First-principles data

When the aqueous cleavage of the Si-N bond of Si(OPO(OH)2)(OH)2-NHSiH3 (a cluster model of nitride in phosphoric acid) by water (helped by H3PO4) (with 3 extra explicit water molecules and 1 M etchant, via an associative route) is calculated with ωB97M-V/SMD//B3LYP-D4 (remark: this method missed its lab check; in ωB97M-V/SMD it lies below a neighboring minimum, so is no barrier from that side), the ΔG(separated reactants → TS2) at 25 °C (H transfer) is -5.4 kJ/mol.
We ran ωB97M-V/C-PCM//B3LYP-D4 on the aqueous cleavage of the Sn-O bond of Sn(CH3)(OH)2-OSn(OH)2CH3 (a cluster model of a tin-oxo resist) by H2PO4⁻ (3 further explicit waters, etchant at 1 mol/L, a path on which the metal first binds the new group) (remark: this method missed its lab check; in ωB97M-V/SMD it lies below a neighboring minimum, so is no barrier from that side; includes the metal's uptake of water; the metal may hold too few waters; forms with a further bridge, which can be much lower, were left out) and found that its ΔG(separated reactants → TS2) at 25 °C (H transfer) is -44.7 kJ/mol.
When the aqueous cleavage of the Si-O bond of Si(CH=CH2)(OH)2-OSiH3 (a cluster model of a low-k film or a silane's monolayer) by water (helped by H3PO4) (with 3 extra explicit water molecules and 1 M etchant, via an associative route) is calculated with PBE0-D3(BJ)/SMD//B3LYP-D4 (remark: this method missed its lab check; in ωB97M-V/SMD it lies below a neighboring minimum, so is no barrier from that side), the ΔG(separated reactants → TS2) at 25 °C (H transfer) is 76.2 kJ/mol.
When the oxidation of the Si–H bond in the SiGeSn cluster model Si(SiH3)(SnH3)(OH)–H by HO2⁻ in water (stepwise oxidation mechanism, 3 additional explicit waters, etchant concentration 1 mol/L) is calculated with ωB97M-V/C-PCM//B3LYP-D4 (remark: this method missed its lab check; probably too high, as this functional overestimates saddles with a long O-O bond), the Gibbs energy of the second transition state relative to the separated reactants (H-O forms, Si-H breaks, O-O breaks and 2 H transfers, 25 °C) is 58.3 kJ/mol.